* Ti5MnIr6 [P2/m], (001) surface, 19.8 Å film: HISS (remark: not the ground state) E_vac − E_F 4.70 eV